V2HfSi in Fm-3m, (110) surface, 4.3 Å film; DFT (PBE) (remark: doubtful); work function 3.70 eV